Formula; Symmetry; Method; E_form [eV atom⁻¹]
Sc5GeS5; C2/m, No. 12; r2SCAN+D3(BJ)-ATM; -2.07